DFT results

| compound | functional | remark | Allen-Feldman thermal conductivity (600 K) [W/(m K)] |
|---|---|---|---|
| amorphous Sb5S73Te22 | r2SCAN+rVV10 | a learned potential made the glass; this method failed its lab check; its conductivities tend to be low | 0.148 |
| glassy S0.5Ge0.24Te0.18Sb0.08 | r2SCAN+rVV10 | a learned potential made the glass; this method failed its lab check; its conductivities tend to be low | 0.172 |